DFT results

Crystal & Space group & Case & Method & Lattice constant a [Å] & Lattice constant b [Å] & Lattice constant c [Å] & Density [g/cm³] & Mean distance to the nearest neighbour [Å] & Shortest distance from Nb to its first shell of neighbours [Å] \\
\hline
ordered Ta0.8Nb0.2N & Amm2, no. 38 & biaxial ε_∥ = -2%, (001) plane & DFT-PBEsol & 2.810 & 2.867 & 25.64 & 14.26 & 2.185 & 2.190 \\